A surface O atom (bonded to 2 H and Zr; donating an H bond to O; 0.9 Å above the adsorbate-free surface's top heavy atom) beside reacted MeSO3H (split into CH3O3S (on Zr) and H (on O)) on hydroxylated monoclinic ZrO<sub>2</sub>(-111) surface (4.5 bridging OH/nm²) (0.75 nm⁻² coverage) was studied in PBEsol ΔSCF on r2SCAN+rVV10 geometries (remark: its lab check passed, but had no case like this; other products may be lower), where its O 1s binding energy (referenced to the vacuum level of the adsorbate-free surface, calibrated to one measured line) equals 538.56 eV and its O 1s chemical shift referenced to the substrate's own O 1s line equals 3.73 eV.
an isolated slab with 8 metal-atom layers built from bulk ferroelectric Pca21 HfO<sub>2</sub> in the (111) orientation (c as the polar axis, 4 O removed from each side per 45 Å² cell, 2 F added for every O removed) was studied in r2SCAN+rVV10 (remark: not checked against measurements), where its avg. bond length (cation layer no. 1 from the +P surface) equals 2.082 Å, its avg. bond length (cation layer no. 2 from the +P surface) equals 2.126 Å, its avg. bond length (cation layer no. 3 from the +P surface) equals 2.124 Å, its avg. bond length (cation layer no. 4 from the +P surface) equals 2.124 Å, its avg. bond length (cation layer no. 5 from the +P surface) equals 2.123 Å and its avg. bond length (cation layer no. 6 from the +P surface) equals 2.124 Å.
Within r2SCAN+rVV10//rev-vdW-DF2, *CH<sub>2</sub>C(O)CHC(C)O → *CH<sub>2</sub>C(O)CHCC + *O over Ru(10-11) (remark: the same calculation in rev-vdW-DF2 missed its lab check) is found to have an activation barrier relative to the adsorbed reactant of 1.10 eV.
Within HSE06, Ga-site Sb in GaInO<sub>4</sub>Zn (P2/m) (Ga and Zn ordered in rows, charge +1, spin 1/2, about Cs symmetry, nucleus: In with 6 O at 2.15 to 2.27 Å, 3.78 Å from the atom with the most spin) (remark: this charge is never the stable one; the isotropic part lacks core polarization) is found to have a ¹¹⁵In hyperfine A-tensor eigenvalue with the smallest absolute value of 64.5 MHz, an intermediate-magnitude principal value of the ¹¹⁵In hyperfine tensor of 64.9 MHz and a ¹¹⁵In hyperfine A-tensor eigenvalue with the largest absolute value of 72.0 MHz.
A surface Si atom (bonded to 3 N, and to O of the adsorbate; 1.8 Å below the adsorbate-free surface's top heavy atom) beside reacted atomic O (turned into H2NO (with NH2 from the slab, on Si)) on β-Si3N4(10-10) with 4.5 NH2 and 4.5 NH per nm² (coverage 0.76 per nm²) was studied in r2SCAN+rVV10 (remark: other products may be lower), where its minimum Si–N bond length equals 1.71 Å, its longest Si–N bond length equals 1.72 Å and its d(Si–O_ads) equals 1.67 Å.
Within r2SCAN+rVV10, pseudomorphic V/fcc-Co(110) (2 atomic layers thick) is found to have a work function of 3.95 eV, a minimum interatomic distance between the first monolayer and substrate Co of 2.54 Å, a mean Bader charge per first-layer atom of 0.38 e, an abs(m<sub>s</sub>) per atom in the topmost layer, Hirshfeld partitioning of 1.47 μ_B and a surface d-band center vs. E<sub>F</sub>, top layer of 0.66 eV.
the aqueous cleavage of the Si-N bond of Si(OH)3-NHSi(CH3)3 (a cluster model of SiCN) by OH⁻ (3 further explicit waters, etchant at 1 mol/L, associative path) was studied in PBE0-D3(BJ)/SMD//B3LYP-D4 (remark: this method missed its lab check; ωB97M-V's Si-N barriers are far below those from measured etch rates), where its maximum Gibbs energy rise from the reactants or any minimum to a later transition state at 25 °C equals 60.5 kJ mol⁻¹ and its log10(k<sub>Eyring</sub>/s⁻¹) per bond at 25 °C with 1 mol/L etchant equals 2.2.
Within LDA, the Mn-on-Al substitutional defect at a CsCl-type NiAl Σ5 (310)[001] symmetric tilt CSL boundary (boundary loaded with 1.29 solute atoms per nm²) is found to have a μ(Mn solute) of 3.46 μ_B.